First-principles data

tetragonal WPtAg in P4/nmm (-1.2% biaxial strain in the (001) plane) was studied in r²SCAN, where its calculated band gap equals 0.00 eV.